Task: estimate the ωB97M-V/SMD//B3LYP-D4 result for the Si–C bond-breaking reaction of Si(OH)3-CH(SiH3)2 (a cluster modeling SiC or SiCO) with F⁻ in water (3 extra explicit H2O, [etchant] = 1 M, associative pathway) (remark: this method missed its lab check).
Answer: Gibbs free energy of the reactant complex relative to the separated reactants at 25 °C 12.7 kJ/mol, first transition-state free energy referenced to the reactants at infinite separation (silicon–fluorine bond formation, 25 °C) 41.6 kJ/mol, Gibbs energy of the addition intermediate at 25 °C measured from the isolated reactants 29.9 kJ/mol, G(TS2) − ΣG(isolated reactants) for Si–C bond breaking with H transfer at 25 °C 107.0 kJ/mol and ΔG of the product complex vs. separated reactants (25 °C) -49.2 kJ/mol

Task: estimate the r2SCAN meta-GGA result for a Ga atom (bonded to 4 O; 3.35 Å from the defect) at an O vacancy (charge +2; the missing O was bonded to 2 In and 1 Ga; nearest metals In at 2.0 Å, In at 2.4 Å, Ga at 2.6 Å, Ga at 3.0 Å and Ga at 3.4 Å) in a-InGaZnO (In:Ga:Zn = 3:2:1) (remark: such values missed their lab check; a learned potential made the glass).
Answer: C_Q(⁷¹Ga) -11.3 MHz and electric field gradient asymmetry parameter 0.49

Q: What does ωB97M-V without VV10//ωB97X-D3(BJ) give for gaseous SnMe2(CF3) (name: dimethyl(trifluoromethyl)tin)?
A: The μ is 3.33 D.

Q: What does r2SCAN-D4//rev-vdW-DF2 give for Al2I6 (solid) (crystal of discrete molecules packed in P21/c, 2 f.u. in the primitive cell) (remark: the same calculation in rev-vdW-DF2 missed its lab check on differences between like compounds; melting and decomposition are ignored; a very soft mode may overstate the entropy and pressure)?
A: The log₁₀(P_sat/Pa) at 25 °C is 0.7, the log₁₀(P_sat/Pa) at 125 °C is 4.6, the log₁₀(P_sat/Pa) at 175 °C is 5.9, the log₁₀(P_sat/Pa) at 225 °C is 6.9 and the equilibrium sublimation temperature at p = 1 Torr is 327 K.